First-principles data

Formula, Symmetry, System, measured, Theory, Result
IrMo3Te5, P1, -, -, r2SCAN+rVV10, net magnetization 0.00 μB per atom
O'-form phosphoric anhydride, -, -, "P2O5 (amorphous): bulk modulus = 24.8 GPa (293 K), shear modulus = 12.1 GPa, Young's modulus = 31.3 GPa (293 K)", HSE06+D3, bulk modulus K at the HSE06 level 47 GPa; modulus of rigidity from HSE06 42 GPa; Young's modulus calculated with HSE06 97 GPa
MnFe11B6, Fmm2, "double counting: fixed, bands: pbesol, kelvin: 600", -, "PBEsol+DMFT at 600 K with a fixed double counting, paramagnetic", paramagnetic DMFT band gap 0.0 eV; ratio of the DMFT effective mass to the band mass 2.45; DMFT electronic specific heat coefficient per formula unit 252.0 mJ/(mol K²); DMFT local moment m_loc on long timescales 1.38 Bohr magnetons; DMFT instantaneous local magnetic moment 2.38 Bohr magnetons
Cu2MgSiSe4, I-4, "light: 520, lifetime: 1, gap: HSE06, bands: semilocal", -, "HSE06, with r2SCAN's spin-orbit correction", calculated energy gap of the cell's light-absorbing material 2.12 eV
ZnRh2O5, P-1, -, -, r²SCAN, net magnetization 0.00 μB per atom
W3Te2S12, P1, -, -, r2SCAN+D4, net magnetization 0.00 μB per atom
AgBi2GaO5, P4/nmm, -, -, r2SCAN+rVV10, atomic volume 14.6 Å3/atom
Ti2BC, Cmcm, -, -, the RPA on formation and cohesion (on r2SCAN's orbitals), RPA atomization energy per atom 6.36 eV atom⁻¹